DFT results

Crystal  System  Functional  Displacement of H from the lattice site [Å]
ZB indium arsenide  H-on-As substitution, charge-neutral defect, H relaxed from the lattice site to an interstitial-like position next to a vacancy  DFT (r2SCAN)  1.38